Computed values

* tetragonal Sr₃Sn₂O₇ (I4/mmm): r2SCAN shifted to the HSE06 gap direct absorption edge (α = 1 μm⁻¹) 4.44 eV, calculated absorption threshold measured from the band-gap energy 0.54 eV, direct absorption edge (α = 10 μm⁻¹) 5.21 eV, direct absorption coefficient at 589 nm 0.00 per μm, photovoltaic efficiency limit of a 0.5 μm film from direct optical transitions 0.0 %
* SmAsO4 (I41/a): r2SCAN shifted to the HSE06 gap (remark: 4f levels left out) direct absorption edge (α = 1 μm⁻¹) 6.20 eV, calculated absorption threshold measured from the band-gap energy 0.04 eV, direct absorption edge (α = 10 μm⁻¹) 6.64 eV, direct absorption coefficient at 589 nm 0.00 per μm, photovoltaic efficiency limit of a 0.5 μm film from direct optical transitions 0.0 %
* triclinic Sn₂GeF₆ (P-1): r2SCAN shifted to the HSE06 gap direct absorption edge (α = 1 μm⁻¹) 4.62 eV, calculated absorption threshold measured from the band-gap energy 0.29 eV, direct absorption edge (α = 10 μm⁻¹) 4.97 eV, direct absorption coefficient at 589 nm 0.00 per μm, photovoltaic efficiency limit of a 0.5 μm film from direct optical transitions 0.0 %
* rhombohedral LiTaF₆ (lithium hexafluorotantalate) (R-3): r2SCAN shifted to the HSE06 gap direct absorption edge (α = 1 μm⁻¹) 8.71 eV, calculated absorption threshold measured from the band-gap energy 0.05 eV, direct absorption edge (α = 10 μm⁻¹) 8.78 eV, direct absorption coefficient at 589 nm 0.00 per μm, photovoltaic efficiency limit of a 0.5 μm film from direct optical transitions 0.0 %
* triclinic C₂₀H₄₀CuN₆O₈ (P-1): r2SCAN+rVV10 shifted to the HSE06 gap direct absorption edge (α = 1 μm⁻¹) 6.19 eV, calculated absorption threshold measured from the band-gap energy 2.15 eV, direct absorption edge (α = 10 μm⁻¹) 6.53 eV, direct absorption coefficient at 589 nm 0.00 per μm, photovoltaic efficiency limit of a 0.5 μm film from direct optical transitions 0.0 %
* C6H4N2O7U (C2): r2SCAN+rVV10 shifted to the HSE06 gap direct absorption edge (α = 1 μm⁻¹) 4.21 eV, calculated absorption threshold measured from the band-gap energy 0.05 eV, direct absorption edge (α = 10 μm⁻¹) 4.97 eV, direct absorption coefficient at 589 nm 0.00 per μm, photovoltaic efficiency limit of a 0.5 μm film from direct optical transitions 0.0 %
* monoclinic C₁₂H₁₈N₂S₄ (P2₁/c): r2SCAN+rVV10 shifted to the HSE06 gap direct absorption edge (α = 1 μm⁻¹) 4.93 eV, calculated absorption threshold measured from the band-gap energy 0.05 eV, direct absorption edge (α = 10 μm⁻¹) 5.20 eV, direct absorption coefficient at 589 nm 0.00 per μm, photovoltaic efficiency limit of a 0.5 μm film from direct optical transitions 0.0 %
* szomolnokite (FeSO₄·H₂O): r2SCAN+U shifted to the HSE06 gap direct absorption edge (α = 1 μm⁻¹) 4.89 eV, calculated absorption threshold measured from the band-gap energy 0.55 eV, direct absorption edge (α = 10 μm⁻¹) 6.27 eV, direct absorption coefficient at 589 nm 0.00 per μm, photovoltaic efficiency limit of a 0.5 μm film from direct optical transitions 0.0 %